HSE06 ΔSCF on r²SCAN+rVV10 geometries predicts that an F atom (in C4F5; bonded to C, and to Hf of the surface) of reacted hexafluorobutadiene (split into C4F5 (on Hf and O) and F (on Hf)) on fluorinated (001) surface of monoclinic HfO2 with a bridging F coverage of 7.6 nm⁻² (areal coverage of 0.95 per square nanometer) (remark: its lab check passed, but had no case like this; one of several forms of this termination; the surface is metastable, as it has a lower form; other products may be lower) has a F 1s core-level binding energy (CLBE, from the surface's pre-adsorption vacuum level, aligned to one measured peak) of 693.53 eV.
r²SCAN ΔSCF on r²SCAN+rVV10 geometries predicts that an F atom (bonded to Si of the surface; one of 3 alike) of reacted ClF3 (split into Cl (on Si) and 3 × F (on Si)) on Si(110), with one H on each top Si atom (coverage 0.80 per nm²) (remark: other products may be lower) has a F 1s core-level binding energy (CLBE, from the surface's pre-adsorption vacuum level, aligned to one measured peak) of 691.23 eV.